{"formula": "monoclinic Na3Mn2PuS6", "sg": "No. 12", "xc": "DFT (r2SCAN)", "field gradient Vzz (Mn) [×10²¹ V/m²]": 0.46, "field gradient's asymmetry (Mn)": 0.18, "quadrupole coupling size (Mn) [MHz]": 3.65, "highest NQR line (Mn) [MHz]": 1.09}